{"compound": "Ga3AlN4", "space_group": "Amm2, #38", "system": "neutral V_Al, 32-atom cell", "method": "PBEsol", "average outward relaxation of the first-neighbor shell around the defect [angstrom]": 0.262, "maximum host-atom displacement [angstrom]": 0.265}
{"compound": "beta-Ga2O3(100) surface", "space_group": "C2/m, #12", "system": "18.2 Å film", "method": "LDA", "remark": "doubtful: it includes the strain energy of another functional's geometry", "surface energy σ [J/m^2]": 0.84}